PBEsol ΔSCF on r2SCAN+rVV10 geometries predicts that a C atom (bonded to 3 H and Si; one of 3 alike) of intact adsorbed SiMe3(NMe2) on clean (100) surface of silicon with p(2×2) ordering of buckled dimers (coverage 0.85 per nm²) (remark: its lab check passed, but had no case like this) has a core-level C 1s binding energy (from the vacuum level of the adsorbate-free surface, calibrated to one measured line) of 289.65 eV.

transition-state theory on ωB97M-V//r2SCAN+rVV10 gives Mo(CO)6 adsorbed on AlN(0001), with NH2 on three in four of the top Al atoms and NH3 on the rest (1.00 nm² cell) (remark: not checked against measurements; the polar slab has an unscreened field) a log10 of the rate constant of molecular desorption in s⁻¹ (150 °C) of 11.8 and a log10 of the rate constant of molecular desorption in s⁻¹ (250 °C) of 12.7.

HSE06 on r2SCAN geometries predicts that an In atom (neighbours O at 2.05, 2.05, 2.08 and 2.10 Å; nearest metal Zn at 3.06 Å; 2.52 Å from the defect) at an O vacancy (charge +1; the missing O was bonded to 4 In; nearest metals In at 1.9 Å, In at 2.0 Å, In at 2.5 Å, Zn at 2.9 Å and In at 3.0 Å) in amorphous In-Zn oxide (In:Zn = 1:2) (remark: a learned potential made the glass; it may ionize in a larger cell; this form is never the stable one in HSE06) has a net s spin on the atom (in its PAW sphere) of 0.002 electrons, a net p spin on the atom (in its PAW sphere) of -0.001 electrons and a net d spin on the atom (in its PAW sphere) of 0.002 electrons.

LAK ΔSCF on r2SCAN geometries gives an In atom (neighbours O at 2.08, 2.10, 2.12 and 2.12 Å; H at 1.82 Å; nearest metal In at 3.08 Å; 1.82 Å from the defect) at interstitial H (charge -1; as H on metal; nearest metals In at 1.8 Å, In at 1.9 Å, Zn at 2.2 Å, Zn at 2.9 Å and Zn at 3.2 Å) in amorphous In-Ga-Zn oxide (In:Ga:Zn = 1:1:2) (remark: not checked against measurements; a learned potential made the glass; usually not the lowest form at this charge; includes a lasting rearrangement of the glass; without the cell's charged background, about 0.2 eV higher per unit of positive charge) a core-level In 3d binding-energy shift (relative to its element's mean in the defect-free film) of -0.51 eV.

ωB97X-D3(BJ) gives gaseous Ta(NtBu)(OH)3 (name: (tert-butylimido)trihydroxotantalum) a Hirshfeld charge on the Ta atom of 0.80 e, a Hirshfeld charge on the tert-butylimido ligand of -0.28 e and a Hirshfeld charge on each hydroxo ligand of -0.17 e.

DFT-r2SCAN gives a H–Al defect pair (H(i)–Al(Si)) in disilicon dinitride oxide (Cmc2_1, No. 36) (charge 0, C1 symmetry, local vibrational mode: the highest of 2, mainly a stretch of N-H) a share of the mode's kinetic energy (on the defect's H) of 0.94 and a share of the mode's kinetic energy (on an N 1.03 Å from the defect's H) of 0.06.

LAK on r2SCAN geometries gives an O atom (bonded to 1 In, 1 Ga and 1 Zn; to 2 In, 1 Ga and 1 Zn without the defect; 2.84 Å from the defect) at an O vacancy holding two H (charge 0; as two H on metals; the missing O was bonded to 2 Ga and 1 Zn; nearest metals Zn at 1.8 Å, Ga at 2.0 Å, Ga at 2.2 Å, In at 3.6 Å and Zn at 3.7 Å) in amorphous InGaZnO4 cooled from the melt at 270 K/ps (remark: such values missed their lab check; a learned potential made the glass; includes a lasting rearrangement of the glass) a quadrupole coupling C_Q of ¹⁷O of 4.40 MHz.

ωB97M-V//r2SCAN+rVV10 predicts that SiH2(NHtBu)2 adsorbed on amorphous Al2O3 with 7.2 OH per nm² (coverage 0.45 per nm², intact) (remark: not checked against measurements; one small patch, and a learned potential made the glass; the surface is metastable, as it has a lower form) has an adsorption energy (negative if bound) of -1.22 eV.

PBEsol + dilute-defect thermodynamics predicts that an Al vacancy (VAl) in Al3Ni (Pnma, No. 62) (the 8d Al site) (remark: not checked against measurements) has an effective formation energy at low temperature (stoichiometric crystal) of 1.61 eV.

r2SCAN+rVV10 predicts that the etch step *Pt + *F → PtF(g) (the Pt is an adatom, and takes F from the terrace) on Pt(111) with 0.9 F per nm² on its terrace (1.07 nm² cell) (remark: not checked against measurements; another form of the site takes a further ligand with no barrier; its electronic state is in doubt; the open-shell product is less sure) has a reaction energy (to the separated products) of 4.05 eV.

DFT-r2SCAN gives a Zn dopant on a Si site (ZnSi) in zinc-blende Si0.5Ge0.5 (F-43m, No. 216) (an ordered alloy, in its lowest form at each charge) (remark: not checked against measurements) an isotropic principal value of the elastic dipole (positive if it expands the crystal) (charge -2, Fermi level at the valence band top) of 1.4 eV.

LAK predicts that O_i defect in an MIM stack, Ru(0001)/a-Al2O3/Ru(0001) (1.4 Å from the electrode's outer plane at interface 1, 10.5×10¹³ per cm²) (remark: one site in one model; includes a wider rearrangement of the stack; not checked against measurements) has a formation energy at the electrode's Fermi level (against O2 molecules) of -2.99 eV.

DFT (LDA) predicts that layered hexagonal (held flat) GaN with Lu on 16.7% of the cation sites (clamped to the wurtzite phase's (0001) plane at +1% biaxial strain, one quasi-random Ga40Lu8N48 cell) (remark: not checked against measurements) has an energy relative to the wurtzite film of 400.4 meV per formula unit.

HSE06 on r2SCAN+rVV10 geometries predicts that substitutional Si on the Hf site at the 90° head-to-tail (011) domain wall of orthorhombic Pca2_1 HfO2 (a twin that exchanges b and c, by the operation (a,c,b), charge 0, defect at (0, 0, 0) of the non-polar parent's cell, one defect per 74 Å² of wall) (remark: not checked against measurements) has a size of its energy difference between the two domains of 0.002 eV.

DFT-r2SCAN gives bcc W(100) roughened by a two-layer-high mound of about one monolayer of its own atoms (161 Å² surface cell) (remark: not checked against measurements; the bare face reconstructs in this cell) a fraction of reflected electrons that keep their in-plane wavevector of 0.39 and a fraction of electrons reflected into another band of 0.42.

HSE06 on r2SCAN geometries gives a Ga atom (bonded to 4 O; 2.54 Å from the defect) at an O vacancy holding two H (charge +2; as one H on metal and a hydroxyl; the missing O was bonded to 3 Ga; nearest metals Ga at 1.8 Å, Ga at 1.9 Å, Ga at 2.4 Å, Ga at 3.1 Å and Ga at 3.5 Å) in amorphous Ga2O3 (remark: such values missed their lab check; a learned potential made the glass) a quadrupole coupling C_Q of ⁷¹Ga of 8.4 MHz.

scalar-relativistic r2SCAN predicts that an isolated pair of neutral Li and Al atoms (lowest electronic state found, relative to the separate atoms) (remark: not checked against measurements) has an interaction energy (2 Å apart) of 0.011 eV and an interaction energy (2.2 Å apart) of -0.601 eV.

DFT-r2SCAN gives an O atom (bonded to 3 In and 1 Zn; 3.17 Å from the defect) at an O vacancy (charge 0; the missing O was bonded to 3 In and 2 Zn; nearest metals In at 1.5 Å, Zn at 2.2 Å, Zn at 2.3 Å, In at 2.6 Å and In at 2.6 Å) in In-Zn-O in the amorphous phase (In:Zn at. ratio 1:5) (remark: such values missed their lab check; a learned potential made the glass) a quadrupole coupling C_Q of ¹⁷O of 2.55 MHz and a field-gradient asymmetry η of 0.58.

DFT-r2SCAN predicts that Ti at the coincidence interface of Rh(111) with Ti-terminated TiN(111) (substituting on the most open Rh site, one solute atom per 1.00 nm², matched at 16:13 surface cells, rotated by 13.9°, TiN strained by -0.4% and -0.4%) (remark: not checked against measurements; an idealized interface, with no sites tried inside the TiN) has a segregation energy from a substitutional site in bulk Rh (negative if bound) of 1.45 eV.

DFT-r2SCAN gives a Zn atom (bonded to 5 O; 3.33 Å from the defect) at interstitial H (charge +1; as a hydroxyl; nearest metals Zn at 2.5 Å, Zn at 2.7 Å, Ga at 2.8 Å, In at 2.8 Å and In at 2.9 Å) in amorphous In-Ga-Zn oxide (In:Ga:Zn = 2:2:1) (remark: such values missed their lab check; a learned potential made the glass) a quadrupole coupling C_Q of ⁶⁷Zn of -19.5 MHz and a field-gradient asymmetry η of 0.58.

CCSD(T) with measured sublimation enthalpies gives the reaction Ru(acac)2(CO)2(g) + 6 NH3(g) → Ru(s) + 6 HCN(g) + 6 CO(g) + 13 H2(g) (acac: acetylacetonate) a reaction enthalpy at 298 K of 15.33 eV.

TASK on r2SCAN geometries predicts that GaAs:Be (F-43m, N_Be = 3.4×10²⁰ cm⁻³, 1.56% of Ga sites) (periodic array of neutral dopants, at the undoped r2SCAN lattice, no spin-orbit coupling) (remark: the same calculation in HSE06 missed its lab check) has a computed change in the band gap on doping (between the host-like band edges) of 0.008 eV.

ωB97M-V//ωB97X-D3(BJ) gives the SiHI⁻ + H dissociation channel of isolated SiH2I⁻ (remark: not checked against measurements) a dissociation energy at 0 K of 3.25 eV.

r2SCAN+rVV10 predicts that a C atom (bonded to H, O and 2 C) of intact adsorbed AlMe2(OiPr) on clean (111) surface of iridium (coverage 0.98 per nm²) (remark: partly dissociated, with a bond stretched by over 18%) has a bond length C-H of 1.11 Å, a bond length C-O of 1.44 Å, a bond length C-C of 1.51 Å and a height above the adsorbate-free surface's top heavy atom of 3.0 Å.

DFT-r2SCAN gives an additional F atom in a-WN (in one cell, at the most stable site, with nearby atoms W 2.04, W 2.04, N 2.32, N 2.34 Å away, without zero-point energy) (remark: not checked against measurements; a learned potential made the glass) a solution energy at the most stable site (per atom, from F2 gas) of -2.85 eV.

ωB97M-V/C-PCM//B3LYP-D4 predicts that Si-Si bond cleavage in Si(SiH3)2(OH)-SiH3 (a cluster model of silicon) by HF2⁻ in aqueous solution (2 further explicit waters, etchant at 1 mol/L, associative path) (remark: this method missed its lab check; the change with temperature is unreliable) has a log10 of the Eyring rate per bond in s⁻¹ (80 °C, 1 mol/L of etchant) of 1.1.

harmonic transition-state theory on r2SCAN+rVV10//rev-vdW-DF2 predicts that the reaction AlCl* + H* → Al* + HCl* on Al/Co-terminated CoAl(110) (remark: the same calculation in rev-vdW-DF2 missed its lab check on barriers; no saddle was found on the path; the slab's lower magnetic state isn't used) has a log10 of the forward rate constant in s⁻¹ (200 °C, per site at unit coverages) of -16.2, a log10 of the forward rate constant in s⁻¹ (300 °C, per site at unit coverages) of -10.8 and a log10 of the forward rate constant in s⁻¹ (400 °C, per site at unit coverages) of -7.0.

ωB97X-D3(BJ) predicts that the transition state of the gas-phase addition WOCl4 + SiH2Cl2 → W(SiH2ClO)Cl5 (singlet path) has a Si-Cl distance (breaking bond) of 2.39 Å, a Si-Cl Mayer bond order (breaking bond) of 0.59, a W-Cl distance (forming bond) of 2.48 Å, a W-Cl Mayer bond order (forming bond) of 0.61, a Si-O distance (forming bond) of 1.83 Å and a Si-O Mayer bond order (forming bond) of 0.66.

DFT-PBEsol gives an Al antisite on the Ni site (AlNi) in B2 nickel monoaluminide (Pm-3m, No. 221) (remark: not checked against measurements) a change in formation energy at a hydrostatic volume change of -1.5% of 112 meV, a change in formation energy at a hydrostatic volume change of +1.5% of -110 meV, a change in formation energy at -2% biaxial strain in the (001) plane of 91 meV, a change in formation energy at +2% biaxial strain in the (001) plane of -117 meV, a change in formation energy at -1% strain under uniaxial stress along [100] of 13 meV and a change in formation energy at +1% strain under uniaxial stress along [100] of -18 meV.

ωB97X-D3(BJ) gives gaseous Ni(CO)3(PF3)⁺ (doublet, cation of: tricarbonyl(trifluorophosphine)nickel) a zero-point energy of 0.912 eV.

r2SCAN on r2SCAN+rVV10 geometries gives the reaction Si-C + H2O → Si-OH + H-C of one molecule with one Si-C bond in hydrogenated amorphous silicon carbonitride (SiCN:H) with 21% H (modelled as Si46N32C26H28) (mean over 3 typical bonds) (remark: barely checked against measurements; the glass is a bond-switching model; this glass's gap and easiest reactions may be those of defects; probably about 0.2 eV too low, to judge by coupled cluster on molecules; many such bonds gave no path; at some sites it includes the molecule's move from another atom, where it may react more easily) an activation barrier (from the molecule's lowest state beside the bond) of 1.43 eV.

DD-RSH-CAM gives an Ir dopant on an In site (IrIn) in bixbyite indium oxide (Ia-3, No. 206) (on the 8a site with 6 O neighbours at a mean 2.18 Å) (remark: spin-orbit coupling matters here, and is left out; less sure for a partly filled d or f shell; the carriers may be the host's own; a charge may not be stable; the host's gap may be too wide) a transition level above valence band (+4/+2) of 0.90 eV and a transition level below conduction band (+4/+2) of 2.78 eV.